Simulation summary

## PrIr4Ga in #187
DFT (r2SCAN) results
remark: 4f moments left out
net spin moment: 0.00 Bohr magnetons per atom

## tetragonal Pd4Se (001) deposited on cubic MgS (100)
r2SCAN+rVV10 results
shortest interatomic distance across the interface: 2.35 Å
potential step due to the interface dipole: 0.591 eV

## hexagonal YSi2 (10-10) on top of tetragonal BiOF (001)
r2SCAN+rVV10 with HSE06 band edges results
remark: this method failed a lab check: a barrier's change between two metals on one substrate
barrier height Φ_Bn: 0.461 eV
barrier height Φ_Bp: 3.74 eV

## Fm-3m Co2MnSi(110) on F-43m SiGe(110)
r2SCAN+rVV10 results
shortest interatomic distance across the interface: 2.22 Å
potential step due to the interface dipole: -0.0143 eV